Computed values

When a short-circuited IrAl/PbZr<sub>0.5</sub>Ti<sub>0.5</sub>O<sub>3</sub>/IrAl (001) heterostructure with Ir-terminated IrAl and with PbZr<sub>0.5</sub>Ti<sub>0.5</sub>O<sub>3</sub> in the tetragonal P4mm phase (17 cation planes thick, ending in (Zr,Ti)O2, ordered alloy, CsCl-type IrAl strained to fit the film, abrupt single-domain model, at the interface that the polarization points away from) is calculated with r²SCAN+rVV10 (remark: not checked against measurements; the electrode is strained by up to 5.7%), the number of contacts per unit area between film O and electrode Ir atoms is 12.6 per nm², the minimum d(O–Ir) across the interface (film O, electrode Ir) is 2.07 Å, the average contact length d<sub>avg</sub> from oxygen in the film to iridium in the electrode is 2.07 Å, the number of contacts per unit area between film Zr and electrode Ir atoms is 12.6 per nm², the minimum d(Zr–Ir) across the interface (film Zr, electrode Ir) is 3.03 Å and the average contact length d<sub>avg</sub> from zirconium in the film to iridium in the electrode is 3.03 Å.

We ran rev-vdW-DF2 on solid Cr(C2HF2N)(CO)5 (C2HF2N has SMILES [C-]#[N+]C(F)F) (P-1 molecular crystal with 2 formula units in the primitive unit cell) (remark: this method missed its lab check on differences between like compounds; probably too high, as the crystal has no thermal expansion or disorder; a very soft mode may overstate the entropy and pressure) and found that its entropy change on sublimation at 298 K and 1 bar is 269 J/(mol K).

We ran r²SCAN+rVV10//rev-vdW-DF2 on the reaction Ni(tmeda)Cl* + AlH(CH3)2Cl* → Ni(tmeda)(CH3)Cl* + AlH(CH3)Cl* on Al-terminated NiAl(100) (tmeda: tetramethylethylenediamine) (remark: this method puts whole depositions too far uphill; a bond is so stretched that an adsorbate may be little more than its pieces) and found that its energy change of the surface reaction, each species adsorbed on its own is 0.79 eV.

We ran r2SCAN on an In atom (bonded to 6 O; 2.78 Å from the defect) at interstitial H (charge -1; as a hydroxyl; nearest metals In at 2.6 Å, In at 2.7 Å, In at 2.8 Å, In at 3.5 Å and In at 3.6 Å) in In<sub>2</sub>O<sub>3</sub> with an amorphous structure (remark: not checked against measurements; a learned potential made the glass; the structure isn't a minimum in HSE06; it may ionize in a larger cell; metals trap two of the electrons, and in HSE06 such forms are almost never as stable as charge +1; includes a lasting rearrangement of the glass; without the cell's charged background, about 0.2 eV higher per unit of positive charge; with the core hole its sign may differ) and found that its initial-state indium 1s core-electron binding energy minus its mean value in the film without defects is 0.11 eV and its initial-state indium 1s core-electron binding energy minus that of the same atom without the defect is 0.51 eV.

We ran r²SCAN+rVV10 on polar orthorhombic (Pca21) Hf0.75Zr0.25O2 with Sc on 12.5% of the cation sites and compensating vacancies on 3.12% of the O sites (stress-free, one quasi-random Hf21Zr7Sc4O62 cell, single domain, axis 1 the long one and 3 along the polarization as counted from fluorite) (remark: not checked against measurements) and found that its d31 is 3.4 pm/V, its d32 is -4.5 pm/V, its d15 is 1.8 pm/V and its d24 is 11.1 pm/V.

We ran rev-vdW-DF2 on the band of the bend of OH bonded to Si (2 modes per cell) at the reacting site before the step O-HfI3* + H2S → O-HfI2(SH)* + HI (earlier: HfI4 binds at O-H and loses I as HI) on α-cristobalite SiO2(101) with 4.9 single silanols per nm² (1.6 nm² cell) (remark: not checked against measurements) and found that its I<sub>IR</sub> per cell (E ⊥ surface) is 110 km/mol.

We ran r2SCAN on HfO<sub>2</sub> in the polar orthorhombic Pca2_1 structure with Al replacing 3.12% and Y replacing 3.12% of the cations, charge-balanced by vacancies on 1.56% of the O sites (zero external stress, random alloy modelled by one Hf<sub>30</sub>AlYO<sub>63</sub> SQS) (remark: not checked against measurements) and found that its K<sub>VRH</sub> is 203 GPa and its polycrystalline shear modulus in the Hill approximation is 105 GPa.

We ran transition-state theory with Eckart tunneling on PW6B95-D3(BJ)//ωB97X-D3(BJ) on the gas-phase insertion reaction of GeH<sub>2</sub> with SiHCl<sub>3</sub> giving GeH<sub>2</sub>ClSiHCl<sub>2</sub> (remark: the same calculation in ωB97M-V missed its lab check on rates; may be far slower at low pressure) and found that its log10 k<sub>HPL</sub> at 100 °C (k in cm³/molecule/s) is -14.2, its log10 k<sub>HPL</sub> at 200 °C (k in cm³/molecule/s) is -14.2, its log10 k<sub>HPL</sub> at 300 °C (k in cm³/molecule/s) is -14.1 and its log10 k<sub>HPL</sub> at 400 °C (k in cm³/molecule/s) is -14.0.

When H<sub>2</sub>O* → OH* + H* on Ru(0001) already carrying 6.9 × 10¹⁴ CH<sub>3</sub>/cm² (lateral cell area: 1.02 nm²) is calculated with r²SCAN+rVV10//rev-vdW-DF2 (remark: not checked against measurements), the energy change of the surface reaction, each species adsorbed on its own is -0.23 eV.

When H transfer from adsorbed CH<sub>3</sub>CH<sub>2</sub>CH<sub>2</sub>N(CH<sub>3</sub>)CH<sub>3</sub> to the Ni/Si-terminated NiSi(010) surface (unit cell with b < a < c) to give CH<sub>3</sub>CHCH<sub>2</sub>N(CH<sub>3</sub>)CH<sub>3</sub>* and H* is calculated with harmonic transition-state theory on optB88-vdW//rev-vdW-DF2 (remark: the same calculation in rev-vdW-DF2 missed its lab check on barriers), the log10 of the rate constant of the forward reaction in s⁻¹ at 200 °C is 2.5, the log10 of the rate constant of the forward reaction in s⁻¹ at 300 °C is 4.1, the log10 of the rate constant of the forward reaction in s⁻¹ at 400 °C is 5.3, the log10 of the reverse rate coefficient in s⁻¹ per surface site at 300 °C, for unit coverages of the reacting species is -0.9 and the log10 of the reactive sticking coefficient at 300 °C is -2.8.

When an isolated slab of 5 cation layers cleaved from bulk Fm-3m fluorite CeO<sub>2</sub> parallel to (111) (each face with 2 extra O in peroxide form per 51 Å² surface cell) is calculated with r²SCAN+rVV10 (remark: not checked against measurements), the mean Bader charge of the cations in cation layer 1, counted inward from the surface and averaged over the two faces is 2.37 e, the mean Bader charge of the cations in cation layer 2, counted inward from the surface and averaged over the two faces is 2.39 e and the mean Bader charge of the cations in cation layer 3, counted inward from the surface and averaged over the two faces is 2.39 e.

We ran PBEsol on the band of the antisymmetric deformation of CH3 bonded to Si (mixed with the umbrella of CH3 bonded to N; 6 modes per cell) at the reacting site after the step SiMe3(NMe2) → SiMe3* + NMe2* on clean Cu(110) (A<sub>cell</sub> = 1.1 nm²) (remark: such values missed their lab check in r2SCAN+rVV10; the product may have lower forms) and found that its harmonic band position averaged over modes with intensities as weights is 1362 1/cm.

We ran PBEsol on HSE06 geometries on an O vacancy with added N (charge +1; 0.3 Å into the amorphous InGaZnO4 from the interface; nearest its centre are N at 0.0 Å, O at 1.5 Å and Si at 1.8 Å) in a stack of amorphous SiO<sub>2</sub>/amorphous InGaZnO<sub>4</sub> heterostructure (remark: atoms' shifts narrowly missed their lab check; one small model of the interface; includes a wider rearrangement of the stack) and found that its defect-induced O 1s core-level binding energy shift (initial-state approximation, single atom at 2.8 Å from the defect centre, 3rd highest in value of 3 groups there) is 0.20 eV, its initial-state ΔBE(O 1s) due to the defect (single atom, 2nd highest ΔBE of 3 site types 2.8 Å from defect center) is 0.34 eV, its defect-induced ΔE<sub>B</sub>(O 1s) (initial state, one atom 2.8 Å from the defect center, highest of 3 distinct values there) is 0.45 eV, its defect-induced O 1s core-level binding-energy shift without final-state effects, for an individual atom 2.9 Å from the defect centre is -0.07 eV, its mean initial-state O 1s core-level shift (CLS) in binding energy due to the defect for 2 atoms at 3.1 Å from its centre is 0.24 eV and its defect-induced In 3d core-level binding-energy shift without final-state effects, for an individual atom 3.3 Å from the defect centre is 0.43 eV.

When the reaction Al(C2H5)(Cp)* → Al(C2H5)* + (Cp)* on Al-terminated D023-ZrAl3(110) is calculated with rev-vdW-DF2 (remark: this method missed its lab check; no saddle, as the path falls straight to the products; the top lies below the separated reactants or products), the barrier along the proposed path, relative to the adsorbed reactant is -0.09 eV.

We ran HSE06 (relaxed in HSE06) + transition-state theory with r²SCAN prefactors on interstitial fluorine in amorphous indium gallium zinc oxide (In:Ga:Zn = 3:2:1) (site average) (remark: a learned potential made the glass; not checked against measurements; a lower hop is often missed; one hop doesn't show how mobile it is) and found that its log10(rate/s⁻¹) of the lowest-barrier F hop to a new site, q = -1, T = 100 °C is -0.1, its log10(rate/s⁻¹) of the lowest-barrier F hop to a new site, q = -1, T = 250 °C is 3.6 and its log10(rate/s⁻¹) of the lowest-barrier F hop to a new site, q = -1, T = 400 °C is 5.7.

We ran PBEsol ΔSCF on HSE06 geometries on an O atom (bonded to 3 In at 2.07 to 2.15 Å; 2.4 Å from the defect's centre; 2.6 Å into the amorphous InGaZn4O7 from the interface) at an O vacancy (charge 0; 1.4 Å into the amorphous InGaZn4O7 from the interface) in a stack of amorphous Al2O3 on amorphous InGaZn4O7 (remark: atoms' shifts narrowly missed their lab check; one small model of the interface) and found that its O 1s CLS vs. mean BE inside defect-free a-InGaZn<sub>4</sub>O<sub>7</sub> is -0.43 eV, its initial-state contribution to the O 1s core-level shift relative to the mean line position inside defect-free amorphous InGaZn<sub>4</sub>O<sub>7</sub> is -0.18 eV and its final-state relaxation component of the oxygen 1s photoemission shift from the average line inside the amorphous InGaZn<sub>4</sub>O<sub>7</sub> before the defect is introduced is -0.25 eV.